Computed values

According to PBE+D3(BJ), rhombohedral ordered Ga0.5Al0.5N (R3m, rhombohedral) (under uniaxial strain of -1% in the [1-100] direction) has a computed band gap of 2.67 eV.
According to r2SCAN meta-GGA, cubic Ir3Hf (Pm-3m, cubic) ((001) in-plane biaxial strain of +1.2%) has a resistivity times mean free path, ρλ (in the basal plane) of 8.754 10⁻¹⁶ Ω m², a resistivity times mean free path, ρλ (along c) of 7.728 10⁻¹⁶ Ω m², an energy relative to the unstrained cell of 6.217 meV/atom and a mean in-plane stress, positive in tension of 5.165 GPa.